crystal  symmetry  system  functional  remark  result
PbBr2  R-3m, No. 166  2D form, N = 2 layers  r2SCAN+rVV10  -  ionization potential 7.3 eV
NbSi2C3  I-4m2, No. 119  -  DFT (PBEsol)  doubtful  average DOS within approximately ±0.4 eV of the Fermi level 0.377 states/eV per atom
AgCuS2  P21/c  -  DFT (PBE)  -  shortest interatomic distance 2.273 Å
HfTiGeSi3  C2  neutral Hf-on-Ge antisite, 36-atom cell, from the pure elements  r2SCAN+SOC  doubtful: it includes the strain energy of another functional's geometry  ΔEf 1.1 eV
GeSi2N4  Pm  C substituting for N (site 2 of 8), 6.25% C  DFT (PBEsol)  -  total spin moment per cell 1 Bohr magnetons; max. atomic spin moment ms 0.355 Bohr magnetons
Cs2GeI6  Fm-3m, No. 225  -  DFT (r2SCAN)  doubtful: it includes the strain energy of another functional's geometry  ΔHf -1.1 eV atom⁻¹
SnPtS4  P3m1  N substituting for S (site 2 of 4), 25% N  PBE+D3(BJ)  doubtful  theoretical widest DOS gap near the Fermi level EF 0.334 eV
cubic MnZrF6  -  Nb_{Zr}, substitution level 1/4  DFT (PBE)  doubtful  total spin moment per cell 19 Bohr magnetons; max. atomic spin moment ms 4.916 Bohr magnetons